* RbPbIrH6 [#216]: SevenNet-0 (machine-learned potential) (remark: doubtful: the cell is unstable against strain in DFT) C11 37.49 GPa, C12 14.16 GPa, C44 -94.71 GPa